First-principles data

| formula | case | functional | remark | standard deviation over atoms of the initial-state In 1s shift [eV] | lowest initial-state In 1s binding-energy shift (relative to their mean) [eV] | highest initial-state In 1s binding-energy shift (relative to their mean) [eV] |
|---|---|---|---|---|---|---|
| amorphous In-Ga-Zn-O (In:Ga:Zn = 1:1:2) | 18 In atoms, defect-free, quenched sample 7 | r2SCAN | not checked against measurements; a learned potential made the glass | 0.29 | -0.49 | 0.64 |